* SrIn2O4 (Pnma): DFT (r2SCAN) bulk modulus 147 GPa